Compound & Space group & Case & Method & Remark & Isotropic ⁴⁷Ti hyperfine coupling a [MHz] & Axial ⁴⁷Ti hyperfine coupling b (A∥ = a + 2b) [MHz] \\
\hline
anatase TiO2 & I41/amd & Fe on Ti's site, charge -2, spin 2, about D2d symmetry, nucleus: Ti with 6 O at 1.87 to 2.02 Å, 3.02 Å from the atom with the most spin, mean of 4 alike & r2SCAN on HSE06 geometries & hardly checked against measurements for such a metal; in a test radical the isotropic part was over 25% off the all-electron value & -0.48 & -0.25 \\